{"formula": "UPtGe", "sg": "Imm2", "case": "(011) surface, Ge termination above U", "xc": "r2SCAN", "work function [eV]": 3.2}